Computed values

crystal	system	method	remark	Bader charge of the attacked Al [e]	Bader charge of the leaving O [e]
Al2O3 (amorphous)	reaction Al-O + H2S → Al-SH + H-O of one molecule with one Al-O bond, bare site, one typical 1.77 Å bond, target Al with 5 O neighbors, leaving O with 3 Al neighbors, angles to the bond 127° and 130°	r2SCAN+rVV10	a learned potential made the glass	2.50	-1.67